DFT results

crystal  symmetry  lab value  theory  ΔEf [eV atom⁻¹]
MnNiZn  Cmcm, #63  -  r2SCAN  -0.2
CrFeNi₂B₄  Pmm2, #25  -  r2SCAN  -0.3
Na₃Li₃Fe₃(PO₄)₄  I2₁3, #199  -  r²SCAN+U  -2.3
Rb₃K₃BaHfNb₆O₂₁  P1, #1  -  r2SCAN  -2.9
ReIrSi₂  P2₁, #4  -  r2SCAN  -0.4
Nb3TeI7  P63mc  -  r²SCAN+D4  -0.7
Al₂GeO₅  C2/c, #15  -  HSE06  -2.6
Fe₃RuS₈  P2/m, #10  -  r²SCAN+rVV10  -0.6
Mg4Nb2WO12  R-3  -  r2SCAN  -2.9
ScNb₅C₆  P4/mmm, #123  -  r2SCAN  -0.7
IrZn₂  Cmcm, #63  -  r²SCAN+rVV10  -0.3
chalcopyrite In₀.₅Al₀.₅As  -  -  HSE06  -0.5
NdTiNbO₆  P3, #143  -  r²SCANh  -3.4
ordered BaGe₂Te₁.₅Se₃.₅  R32, #155  -  r²SCAN+rVV10  -0.8
MgBe3O4  P63mc  -  r2SCAN  -2.9
Nb₃CuB₃  Cmcm, #63  -  r2SCAN  -0.6
PbMnSBr₂  Cmcm, #63  -  r²SCAN+U+rVV10  -1.1
Zn₄Sn₃O₁₀  C2/m, #12  -  r2SCAN  -1.7
Cu9Au5  R-3m  -  r2SCAN  0.1
Na₄ZnP₂  R3̄m, #166  -  r2SCAN  -0.5
BaLaY3Si3O13  P-1  -  r2SCAN  -3.5
Ba6Ni5O15  R32  -  r²SCAN+U  -2.0
HgGeS  P2₁/m, #11  -  r²SCAN+rVV10  -0.1
tungstic oxide (WO₃)  P6₃cm, #185  WO3 (P21/c): formation enthalpy = -200.84 kcal/mol (298 K)  HSE06  -2.1
LaScNi2Bi2  P-4m2  -  r2SCAN  -0.7
NaLiBeF₄  I4̄, #82  -  r2SCAN  -3.3
NaHoSe₂  R3̄m, #166  -  r²SCAN+rVV10  -2.0
TiOBrF  Cmcm, #63  -  r²SCAN+rVV10  -2.8
KGaAl2SnP4  P63mc  -  r²SCAN+rVV10  -0.6
Mn3Co4Ge6  Cmm2  -  r2SCAN  -0.1
ordered Ta₀.₅Nb₀.₅N  P6̄, #174  -  r2SCAN  -1.3
Zn2PN3  Cmc21  -  HSE06  -0.5